- ordered Sc0.4In0.6N [#160], (11-20) surface plane, thickness t = 7.0 Å: DFT (LDA) electron affinity 3.9 eV
- Ba3FeNb2O9 [P-3m1]: DFT-PBEsol magnetic moment 0.3 μB per atom
- Tl5LaS4 [#12], (100) surface plane, thickness t = 16.6 Å: DFT-HSE06 ionization energy 5.1 eV
- Ag3Pd [#59], neutral Pd-on-Ag antisite (PdAg) (site 2 of 2), 32-atom cell, Pd-rich growth conditions: DFT-r2SCAN formation energy -0.1 eV